DFT results

the decomposition of surface-bound MoOCl₄ to surface-bound MoOCl₃ and Cl on Mo(110) with 14.3 coadsorbed Zn atoms per nm² (slab area 1.12 × 10⁻¹⁴ cm² per cell) was studied in r²SCAN+rVV10//rev-vdW-DF2 (remark: the same calculation in rev-vdW-DF2 missed its lab check on clean surfaces' barriers; DFT didn't follow the whole path; it binds differently on the clean surface; the clean surface's value is doubtful), where its coverage-induced shift of the transition-state energy from its clean-surface value, both relative to the gas phase equals 3.98 eV.

Within optB88-vdW//rev-vdW-DF2, HCHO* decomposition to CH₂* + O* over Ru(0001) in the presence of coadsorbed ethylcyclopentadienyl (EtCp) at 1.9 nm⁻² (slab area 1.59 × 10⁻¹⁴ cm² per cell) (remark: the same calculation in rev-vdW-DF2 missed its lab check on clean surfaces' barriers; the clean surface's cell may differ in width) is found to have a coverage-induced shift of the transition-state energy from its clean-surface value, both relative to the gas phase of 0.10 eV.

the reaction Si3H8* → SiH3SiH2* + SiH3* on Si-terminated C54-TiSi2(111) precovered with 10.3 Cl per nm² (1.36 nm² cell) was studied in optB88-vdW//rev-vdW-DF2 (remark: the same calculation in rev-vdW-DF2 missed its lab check on clean surfaces' barriers; the layer has a lower arrangement that the search missed; the saddle has no imaginary mode on a rigid slab; the surface itself rearranges; counts from the reactant's rearranged layer; the top may be too high, as its layer is in a higher form than the reactant's; may include a further rebuilding of the surface; it binds differently on the clean surface), where its coverage-induced shift of the transition-state energy from its clean-surface value, both relative to the gas phase equals 2.25 eV.

Within optB88-vdW//rev-vdW-DF2, the reaction SiCl2SiCl3* → SiCl3* + SiCl2* on Si-terminated tetragonal MoSi2(112) precovered with 3.2 CH per nm² (slab area 1.24 × 10⁻¹⁴ cm² per cell) (remark: the same calculation in rev-vdW-DF2 missed its lab check on clean surfaces' barriers; the barrier may be too high, as the path starts above the reactants' lowest state; the surface itself rearranges; the clean surface's value is doubtful) is found to have a coverage-induced shift of the transition-state energy from its clean-surface value, both relative to the gas phase of 0.03 eV.

Within r²SCAN+rVV10//rev-vdW-DF2, the reaction RhCp(CO)2* → Rh(CO)2* + (Cp)* on Rh(111) precovered with 12.7 H per nm² (slab area 1.57 × 10⁻¹⁴ cm² per cell) (remark: the same calculation in rev-vdW-DF2 missed its lab check on clean surfaces' barriers; DFT didn't follow the whole path; the slab's lower magnetic state isn't used; the clean surface's value is doubtful; it binds differently on the clean surface) is found to have a coverage-induced shift of the transition-state energy from its clean-surface value, both relative to the gas phase of 0.85 eV.

the reaction H2* → 2 H* on Ir(111) precovered with 1.2 (MeCp) per nm² (slab area 1.61 × 10⁻¹⁴ cm² per cell) was studied in r²SCAN+rVV10//rev-vdW-DF2 (remark: the same calculation in rev-vdW-DF2 missed its lab check on clean surfaces' barriers; a stray imaginary mode, so a lower structure may lie near; the saddle is mainly another motion than the bond's breaking; the clean surface's cell may differ in width; the clean surface's value is doubtful), where its coverage-induced shift of the transition-state energy from its clean-surface value, both relative to the gas phase equals 0.04 eV.

the reaction Cu(iPr-amd)* → Cu(CH3CH(CH2)NC(CH3)NCH(CH3)CH3)* + H* on Al-terminated θ-CuAl2(001) precovered with 15.9 Al per nm² (1.83 nm² cell, iPr-amd: N,N'-diisopropylacetamidinate) was studied in rev-vdW-DF2 (remark: this method missed its lab check on clean surfaces' barriers; the clean surface was searched harder than the layer), where its coverage-induced shift of the transition-state energy from its clean-surface value, both relative to the gas phase equals 0.24 eV.

the reaction Ni(tmeda)Cl2* → Ni(CH3N(CH3)CH2CHN(CH3)CH3)Cl2* + H* on Al/Ni-terminated NiAl(110) precovered with 12.2 Al per nm² (1.64 nm² cell, tmeda: tetramethylethylenediamine) was studied in rev-vdW-DF2 (remark: this method missed its lab check on clean surfaces' barriers; the surface itself rearranges; only an estimate, as no saddle converged; it binds differently on the clean surface), where its coverage-induced shift of the transition-state energy from its clean-surface value, both relative to the gas phase equals -1.71 eV.